CuYCsBr<sub>5</sub> (C2/c) by r²SCAN+rVV10 -> formation energy -1.64 eV per atom
BiNi<sub>2</sub>S (I-42d) by r²SCAN -> states at the Fermi level per eV per atom of its element (Ni 3d) 0.28, states at the Fermi level per eV per atom of its element (Bi 6s) 0.016, states at the Fermi level per eV per atom of its element (Bi 6p) 0.43, states at the Fermi level per eV per atom of its element (S 3p) 0.11
CaMgNiGe2 (I-4m2) by r²SCAN -> states at the Fermi level 0.38 per eV per atom
AcCu2GeSi (I4mm) by r²SCAN -> unscreened plasma energy of free electrons 5.08 eV, least unscreened plasma energy over polarisations 4.96 eV, lowest plasmon 14.21 eV, sunlight absorbed by an opaque piece 47 %, daylight through a 10 nm film 29 %, width of hyperbolic range 0.00 eV
AlPt<sub>4</sub>Pd<sub>4</sub> (I4/mmm) by r²SCAN -> absorption of a small sphere in water (400 to 700 nm) 15 μm²/μm³, absorption of a small sphere in water (700 to 1350 nm) 2.6 μm²/μm³
type-I clathrate Ba<sub>3</sub>NaSi<sub>23</sub> by r²SCAN -> shear modulus 52.1 GPa, Young's modulus 129 GPa, Poisson ratio 0.24, density 3.30 g/cm³, hydrostatic bulk modulus 84.1 GPa, universal anisotropy index 0.01
AgPt<sub>3</sub>Ba<sub>2</sub>Si<sub>4</sub> (P-4m2) by r²SCAN -> states at Fermi level with spin-orbit coupling 0.49 per eV per atom
C13H21NO3 (P21) by r²SCAN+rVV10 shifted to the HSE06 gap -> onset of direct absorption at 1 per μm 4.85 eV, calculated onset above band gap 0.01 eV, onset of direct absorption at 10 per μm 7.01 eV, direct absorption at 589 nm 0.00 per μm, efficiency of an ideal solar cell 0.5 μm thick by direct absorption 0.0 %
Ir<sub>2</sub>FeZr<sub>3</sub> (Cmmm) by r²SCAN -> electrons per atom (filled shells, Zr 4d) 3.0, band centre from the Fermi level (filled shells, Zr 4d) -2.95 eV, electrons per atom (filled shells, Fe 3d) 6.9, band centre from the Fermi level (filled shells, Fe 3d) -1.83 eV, electrons per atom (filled shells, Ir 5d) 8.0, band centre from the Fermi level (filled shells, Ir 5d) -3.50 eV
Ta<sub>2</sub>CrO<sub>5</sub>N (Cmmm) by HSE -> sizes of the largest moments within atomic spheres (Cr) 2.47 μB
RbCaLaBr6 (P-31c) by HSE -> calculated least direct gap 5.80 eV, calculated band gap with spin-orbit coupling 5.64 eV, calculated least direct gap with spin-orbit coupling 5.71 eV
Al<sub>5</sub>Ag<sub>3</sub>Ba<sub>2</sub> (Ibam) by r²SCAN -> absorption of a small sphere in water (400 to 700 nm) 21 μm²/μm³, absorption of a small sphere in water (700 to 1350 nm) 5.6 μm²/μm³
Ga<sub>3</sub>Ag<sub>5</sub>Ba<sub>2</sub> (P-4m2) by r²SCAN -> reflectance (450 nm) 62 %, reflectance (550 nm) 66 %, reflectance (633 nm) 71 %, reflectance (650 nm) 71 %
GeV3O9 (Cc) by r²SCAN+U shifted to the HSE06 gap -> refractive index at long wavelengths 2.17, electronic permittivity 4.71, refractive index at 589 nm 2.80, birefringence at long wavelengths 0.124, birefringence at 589 nm 0.591, onset of direct absorption at 1 per μm 1.98 eV
Mo<sub>2</sub>YbKO<sub>8</sub> (Pbcn) by r²SCAN -> mean Bader charge (K) 0.90 e, mean Bader charge (Yb) 2.26 e, mean Bader charge (Mo) 2.75 e, mean Bader charge (O) -1.08 e
Mg3Ag7Ga2 (I4/mmm) by r²SCAN -> mean Bader charge (Mg) 1.59 e, mean Bader charge (Ag) -0.64 e, mean Bader charge (Ga) -0.14 e